Simulation summary

* HfO2 with the monoclinic P21/c structure and dual cation substitution by Y (3.12%) and V (3.12%), stress-free, one quasi-random Hf30YVO64 cell: DFT (r2SCAN) (remark: not checked against measurements) calculated band gap (counting any defect levels) 1.90 eV
* low-cristobalite SiO2(101) surface with 4.9 F per 100 Å², etch step (*O)3SiF + HF(g) + NH3(g) → (*O)2SiF2 + *OH + NH3(g) (HF breaking the Si-O back bond, with NH3 as the proton's relay), 1.63 nm² cell: r2SCAN+rVV10 (remark: the saddle covers only a later part of the step) zero-point correction to the activation barrier (from the adsorbed state) 0.07 eV, zero-point correction to the transition-state energy (relative to the separated reactants) 0.23 eV
* clean AlN(000-1)-(2×2) with Al adatoms, reaction Al(CH3)3(g) → Al(CH3)2* + CH3* (dissociative adsorption; Al(CH3)2 goes to the N rest atom and CH3 to the Al adatom) at an adatom and the nearest rest atom (bare Al and bare N), 1.00 nm² cell: RPBE//r2SCAN+rVV10 (remark: not checked against measurements) adsorption energy before reaction (negative if bound) -2.07 eV
* CHCH(CH)O* fragmentation step giving CHCHO* + CH* on an Ir(100) slab: r2SCAN+rVV10//rev-vdW-DF2 (remark: not checked against measurements) reaction energy (each species adsorbed separately) -1.51 eV
* beta-Ga2O3 (C2/m), Na on Ga's site, octahedral Ga site, neutral, averaged over directions: r2SCAN + T-matrix and Boltzmann transport (remark: this method missed its lab check; rough, as an atom is too loosely held to be harmonic) lattice thermal conductivity at 300 K (1e17 defects/cm³) 18.7 W/(m K), lattice thermal conductivity at 300 K (1e18 defects/cm³) 18.4 W/(m K), lattice thermal conductivity at 300 K (1e19 defects/cm³) 16.5 W/(m K), lattice thermal conductivity at 300 K (1e20 defects/cm³) 10.6 W/(m K), lattice thermal conductivity at 300 K (1e21 defects/cm³) 3.75 W/(m K)
* amorphous In-Ga oxide (In:Ga = 1:5), O atom (bonded to 1 In and 2 Ga; to 2 In and 1 Ga without the defect; 3.46 Å from the defect) at interstitial H (charge -1; as a hydroxyl; nearest metals Ga at 2.4 Å, In at 2.6 Å, Ga at 2.6 Å, Ga at 2.9 Å and In at 3.2 Å): DFT (r2SCAN) (remark: not checked against measurements; a learned potential made the glass; metals trap two of the electrons, and in HSE06 such forms are almost never as stable as charge +1; includes a lasting rearrangement of the glass; without the cell's charged background, about 0.2 eV higher per unit of positive charge; with the core hole its sign may differ) initial-state O 1s binding-energy shift (relative to its element's mean in the defect-free film) -0.78 eV, initial-state O 1s binding-energy shift (relative to the same atom without the defect) -0.60 eV
* CuAlP2Se6 (monolayer, CuInP2S6-type), relaxed from a polar start, dipole pointing up: DFT (PBEsol) (remark: the same calculation in r2SCAN+rVV10 missed its lab check; another form is lower than the polar one) height of the mobile cation above the layer's middle 1.080 Å
* orthorhombic (Pca2_1) Hf0.5Zr0.5O2(001) ferroelectric capacitor with Ti-terminated TiN(111) electrodes at zero bias, 8 cation planes thick, ordered alloy, rock-salt TiN strained to fit the film, abrupt single-domain model, polarization counted from cubic fluorite, polarized from bottom to top, with one added O atom between cation planes 5 and 6 from the bottom, one per 79 Å², neutral cell, planes counted from the interface that the polarization points away from: r2SCAN+rVV10 (remark: not checked against measurements; the added atom left the layer that it was put in; the film became distorted at an interface) defect-induced band shift relative to the Fermi level in cation plane 1 0.00 eV, defect-induced band shift relative to the Fermi level in cation plane 2 0.03 eV, defect-induced band shift relative to the Fermi level in cation plane 3 0.05 eV, defect-induced band shift relative to the Fermi level in cation plane 4 0.06 eV, defect-induced band shift relative to the Fermi level in cation plane 5 0.05 eV, defect-induced band shift relative to the Fermi level in cation plane 6 -0.02 eV
* SiTa2 (I4/mcm), isolated 1.6 nm thick (110) slab, 15 atomic layers, both faces Ta-terminated and cut 0.75 Å above the next Si layer: RPBE on rescaled r2SCAN geometries density of states at the Fermi level 0.753 states/(eV atom)
* Ga vacancy point defect near the junction of GaN(0001) and Al0.5Ga0.5N lattice-coherent with it in the plane, 3.6 Å into the GaN from interface 1, the Ga face, (0001), of GaN against Al0.5Ga0.5N, at a site bonded to 4 N: hybrid DFT (HSE06) (remark: one site in one model; this method missed its lab check) isotropic N-14 hyperfine coupling of the atom with the most spin (charge state -2) 38.2 MHz
* reaction SiCH3* + H* → CH4* + Si* on Sc/Si-terminated ScSi(010) (axes c < a < b): harmonic transition-state theory on optB88-vdW//rev-vdW-DF2 (remark: the same calculation in rev-vdW-DF2 missed its lab check on barriers; only an estimate, as no saddle converged) log10 of the forward rate constant in s⁻¹ (200 °C, per site at unit coverages) 1.4, log10 of the forward rate constant in s⁻¹ (300 °C, per site at unit coverages) 3.5, log10 of the forward rate constant in s⁻¹ (400 °C, per site at unit coverages) 5.0, log10 of the backward rate constant in s⁻¹ (300 °C, per site at unit coverages) -0.2
* Al3Ru2 (I4/mmm), V impurity, rich limits set by the pure elements or spontaneous vacancies, ignoring other compounds: optB86b-vdW on r2SCAN geometries (remark: the same calculation in r2SCAN missed its lab check) equilibrium activation energy of diffusion by Al vacancies, from its most stable site (Ru-rich) 2.74 eV, equilibrium activation energy of diffusion by Al vacancies, from its most stable site (Al-rich) 4.50 eV
* second transition state in the aqueous oxidation of the Si-Si bond of SiHF2-SiH3 (a cluster model of silicon) by peracetic acid with HF, 3 further explicit waters, etchant at 1 mol/L, its parts already together, multistep oxidation; at this point: Si-O forms, Si-Si breaks, O-O breaks and H transfer: ωB97M-V/SMD//B3LYP-D4 Si-Si Wiberg bond order (bond to the leaving group) 0.73, intrinsic atomic orbital charge on the central Si 1.40 e, intrinsic atomic orbital charge on the leaving Si 0.33 e
* the reaction Al(N(CH3)2)3* → Al(N(CH3)2)2* + N(CH3)2* on Al-terminated RuAl(100) precovered with 1.9 tmm per nm², 1.61 nm² cell, tmm: trimethylenemethane: r2SCAN+rVV10//rev-vdW-DF2 (remark: the same calculation in rev-vdW-DF2 missed its lab check on clean surfaces' barriers) activation barrier from the adsorbed reactant 0.82 eV, energy of the transition state relative to the gas-phase reactant -1.74 eV, energy of the transition state less that on the clean surface, both relative to the gas 0.45 eV
* ordered Hf0.5Zr0.5O2 (Pc), interstitial H atom neighboring an Al atom occupying a Zr lattice site, net spin 0 μB at charge 0 and 1 μB at charge -1: DFT (r2SCAN) (remark: one charge is never the lowest (negative U); one charge would lose its carrier to a band; the host also self-traps holes; such values missed their lab check) emission width at 0 K (hole capture at charge -1) 0.54 eV
* Au2Ca (Imma), (001) top surface, current along [100], single crystal with fully diffuse surfaces: r2SCAN + a Boltzmann size-effect model (remark: not checked against measurements; its bulk resistivity comes from a calculation that missed its lab check) thin-film resistivity at 295 K (5 nm thick) 21.3 μΩ cm, thin-film resistivity at 295 K (10 nm thick) 15.8 μΩ cm, thin-film resistivity at 295 K (20 nm thick) 12.8 μΩ cm
* clean AlSb(110), neutral C atom on Sb's site, 1.61 nm² cell: r2SCAN+rVV10 (remark: this method missed its lab check) segregation energy from the sixth atomic layer to the top atomic layer (negative if favourable) 0.06 eV, segregation energy from the sixth atomic layer to the second atomic layer (negative if favourable) -0.37 eV, segregation energy from the sixth atomic layer to the third atomic layer (negative if favourable) 0.07 eV, segregation energy from the sixth atomic layer to the fourth atomic layer (negative if favourable) -0.07 eV
* lone H ad-atom on Os(0001): r2SCAN+rVV10 (remark: this method missed its lab check on barriers) hopping diffusion barrier in the easiest direction 0.119 eV
* GaN(0001), with NH2 on three in four of the top Ga atoms and NH3 on the rest, reacted acetic acid (split into C2H3O2 (with no bond to the surface) and H (on N)), coverage 0.95 per nm²: r2SCAN on r2SCAN+rVV10 geometries (remark: the slab has an unscreened polarization field; other products may be lower) shift of the vacuum level by the adsorbate (relative to the adsorbate-free surface) 0.78 eV
* rutile SnO2 (P42/mnm), Tc on Sn's site, in its lowest form at each charge: hybrid DFT (HSE06) (remark: the supercell may bias an open shell's anisotropy; not checked against measurements) slope of the formation energy with tensile biaxial strain in the (001) plane (charge +1, Fermi level at the valence band top) 85 meV/%, slope of the formation energy with tensile strain under uniaxial stress along [100] (charge +1, Fermi level at the valence band top) 18 meV/%
* surface obtained by adding 4.4 F atoms per nm² to bare Al(110), recoil ejection of F from the surface, kick along the outward normal to the F atom, which has 1 F-Al bond to the surface and is outermost, 0.90 nm² cell at 0 K, one trajectory after a recoil of 8.506 eV: r2SCAN molecular dynamics kinetic energy of the F along the normal (at 6.01 fs) 6.80 eV, kinetic energy of the F along the normal (at 13.02 fs) 4.61 eV, kinetic energy of the F along the normal (at 20.02 fs) 3.16 eV, kinetic energy of the F along the normal (at 30.24 fs) 2.07 eV, kinetic energy of the F along the normal (at 42.34 fs) 1.53 eV, kinetic energy of the F along the normal (at 55.81 fs) 1.30 eV
* Al3Pt2 (P-3m1), isolated [0001] wire in vacuum, 0.97 nm in diameter,, 24 atoms per repeat, as Al14Pt10, 300 K, current along the wire, by projection on atomic spheres: DFT (r2SCAN) share of the ballistic conductance (on the undercoordinated atoms) 81.0 %
* a-In-Ga-O (cation ratio In:Ga = 2:1), O atom (bonded to 2 In and 2 Ga at 1.89 to 2.28 Å), defect-free, quenched sample 3: DFT (r2SCAN) (remark: such values missed their lab check; a learned potential made the glass; the sign means little, as η is near 1) quadrupole coupling C_Q of ¹⁷O -2.60 MHz, field-gradient asymmetry η 0.97
* surface decomposition of CH3C* to CH2C* + H* on the Al termination of Ni2Al3(10-11): optB88-vdW//rev-vdW-DF2 (remark: the same calculation in rev-vdW-DF2 missed its lab check) activation barrier from the adsorbed reactant 1.27 eV